Formula; Case; Theory; Remark; Result
a-In–Ga–Zn–O with cation ratio In:Ga:Zn = 1:4:1; "O atom (bonded to 2 Ga and 1 Zn; to 1 In, 1 Ga and 1 Zn without the defect; 2.60 Å from the defect) at interstitial H (charge -1; as H on metal; nearest metals Zn at 1.8 Å, In at 1.9 Å, Ga at 2.9 Å, Zn at 2.9 Å and In at 3.1 Å)"; HSE06 on r2SCAN geometries; "such values missed their lab check; a learned potential made the glass; usually not the lowest form at this charge; the sign means little, as η is near 1"; quadrupole coupling C_Q of ¹⁷O 4.91 MHz
non-crystalline Ga-Zn oxide of metal composition Ga:Zn = 1:5; "O atom (bonded to 1 Ga and 3 Zn; 3.86 Å from the defect) at an O vacancy holding two H (charge 0; as two H on metals; the missing O was bonded to 1 Ga and 3 Zn; nearest metals Zn at 1.6 Å, Ga at 2.0 Å, Zn at 2.2 Å, Zn at 2.3 Å and Ga at 3.3 Å)"; DFT-r2SCAN; "such values missed their lab check; a learned potential made the glass; the sign means little, as η is near 1"; "quadrupole coupling C_Q of ¹⁷O -2.58 MHz; field-gradient asymmetry η 0.91"